DFT results

Compound & Symmetry & Method & Result \\
\hline
tetragonal AuCu$_{4}$Ca$_{5}$N$_{5}$ & P4$_{2}$/m, #84 & r2SCAN & volumetric mass density 5.12 g/cm^3; formation energy with respect to competing phases 29 meV per atom; cohesive energy 4.20 eV atom⁻¹ \\
monoclinic Bi$_{2}$CrO$_{12}$Se$_{2}$ & C2/c, #15 & r²SCAN+rVV10 & net spin moment 0.00 μ_B/atom \\